First-principles data

compound, symmetry, theory, harmonic average of the effective mass of holes over crystal directions [m_e]
Al4PAs3, I-42m, GGA-PBE, 0.256